Simulation summary

Nb₃S₂ [I4/mmm, No. 139]
functional: r²SCAN+rVV10
lattice constant a: 3.339 Å
lattice constant c: 15.51 Å
density: 6.582 g/cm³
mean distance to the nearest neighbour: 2.567 Å